1. the reaction CH3NH* → CH3* + NH* on Hf/N-terminated HfN(100): optB88-vdW//rev-vdW-DF2 (remark: not checked against measurements; the program warned about an electronic state) reaction energy (each species adsorbed separately) -0.19 eV
2. CH2C(O)CHC(CH)O(a) → CH2C(O)CHC(C)O(a) + H(a) on the Co(0001) facet: r²SCAN+rVV10//rev-vdW-DF2 (remark: not checked against measurements; its magnetic state may differ from rev-vdW-DF2's) reaction energy (each species adsorbed separately) 0.25 eV
3. *Al(CH3)3 + *TiBr4 → *Al(CH3)3Br + *TiBr3 on Al-terminated Al3Ti(110): RPBE//rev-vdW-DF2 (remark: this method puts whole depositions too far uphill; the program warned about an electronic state) reaction energy (each species adsorbed separately) 0.09 eV
4. amorphous Si2N2O with 1.7 × 10¹⁴ NH2/cm², 3.4 × 10¹⁴ OH/cm² and 3.4 × 10¹⁴ NH/cm², etch step (*NH)2(*O)Si(OH) + HF(g) + H2O(g) → (*NH)(*O)SiF(OH) + *NH2 + H2O(g) (HF breaking the Si-N back bond, with H2O as the proton's relay), Si center, neighbors before reaction O (1.62 Å), O (1.66 Å), N (1.70 Å) and N (1.73 Å), scission of the 1.73 Å bond, 1.18 nm² cell: HSE06-D3(BJ)//r²SCAN+rVV10 (remark: not checked against measurements; its edge-sharing tetrahedra may be unusually reactive; one patch of a glass that a learned potential made; one site of one small amorphous model; the surface is metastable, as it has a lower form) reaction energy (from the separated reactants to the separated products) -1.00 eV, reaction energy (from the separated reactants to the adsorbed products, before desorption) -1.70 eV, desorption energy of the gaseous product 0.70 eV
5. elementary step CH4* → CH3* + H* at the Al/Ni-terminated (110) surface of NiAl: RPBE//rev-vdW-DF2 (remark: not checked against measurements) reaction energy (each species adsorbed separately) 1.03 eV
6. cleavage of the bond between Al and the CH3CH(CH2)CH3 ligand in Al(CH3CH(CH2)CH3)Br* yielding AlBr* and CH3CH(CH2)CH3* on Al-terminated γ-TiAl(110): rev-vdW-DF2 (remark: this method puts whole depositions too far uphill) reaction energy (each species adsorbed separately) 0.38 eV
7. amorphous SiO2 with 4.1 OH per nm², carrying the product of O-H* + MoCp2H2 → O-MoH(C5H5)2* + H2, reaction MoH(C5H5)2* + H2 → MoH2(C5H5)2* + H* (with that H on an atom that held the fragment), 1.45 nm² supercell: rev-vdW-DF2//r²SCAN+rVV10 (remark: not checked against measurements; a product has no bond to the surface, and might desorb; one patch of a glass that a learned potential made; other bonds change too; the precursor's own reaction is doubtful; the slab has a lower form) reaction energy (from the separated reactants to the adsorbed products) -0.24 eV
8. the reaction CHCHCCHCHO* → CHCHCCHCO* + H* on Cu(111): optB88-vdW//rev-vdW-DF2 (remark: not checked against measurements) reaction energy (each species adsorbed separately) 0.55 eV
9. non-crystalline HfO2 with 6.7 surface OH groups per square nanometer, reaction [CH3O3S]* + Hf(NMe2)4 → NMe2* + [CH3O3S]Hf(NMe2)3* (Hf(NMe2)4 = tetrakis(dimethylamido)hafnium) at a full inhibitor layer of methanesulfonic acid (bound by MeSO3H + OH* → CH3SO3* + H2O; 4.2 per nm²), 1.19 nm² supercell: HSE06-D3(BJ)//r²SCAN+rVV10 (remark: not checked against measurements; in the adsorbed product the ligand only bridges to the surface; one patch of a glass that a learned potential made) reaction energy (from the separated reactants to the adsorbed products) 0.66 eV
10. hydroxylated monoclinic ZrO2(-111), with 4.5 bridging OH per nm², carrying the product of MoCl5 → MoCl4* + Cl*, reaction MoCl4* + H2 → MoHCl3* + HCl, 1.33 nm² supercell: r²SCAN+rVV10 (remark: not checked against measurements; the precursor's own reaction is doubtful; the reference surface relaxed to a lower form) reaction energy (from the separated reactants to the adsorbed products) 1.31 eV, reaction energy (from the separated reactants to the separated products) 1.67 eV, desorption energy of the gaseous product 0.36 eV
11. SiBrI* → SiBr* + I* on the Si-terminated NbSi2(10-12) surface: optB88-vdW//rev-vdW-DF2 (remark: not checked against measurements) reaction energy (each species adsorbed separately) -0.94 eV
12. reaction Rh(hfac)* + H* → Rh* + Hhfac* on Rh(111), Hhfac: hexafluoroacetylacetone (enol), hfac: hexafluoroacetylacetonate: optB88-vdW//rev-vdW-DF2 (remark: this method puts whole depositions too far uphill) reaction energy (each species adsorbed separately) 0.20 eV
13. the reaction Ti(NH3)F2* → TiF2* + NH3* on N/Ti-terminated TiN(100): optB88-vdW//rev-vdW-DF2 (remark: this method puts whole depositions too far uphill) reaction energy (each species adsorbed separately) 0.16 eV
14. cleavage of iodine from surface-bound SiI2N(CH3)2, with SiIN(CH3)2 and I both staying adsorbed, on C54-TiSi2(111) terminated by silicon: rev-vdW-DF2 (remark: not checked against measurements) reaction energy (each species adsorbed separately) -0.06 eV
15. elementary step Al(CH3)BrCl* + * → AlBrCl* + CH3* on Al-terminated Al3Ta(110): r²SCAN+rVV10//rev-vdW-DF2 (remark: this method puts whole depositions too far uphill) reaction energy (each species adsorbed separately) 0.71 eV
16. Si(CH3)2* → SiCH3* + CH3* on Ni(111): r²SCAN+rVV10//rev-vdW-DF2 (remark: not checked against measurements) reaction energy (each species adsorbed separately) -0.16 eV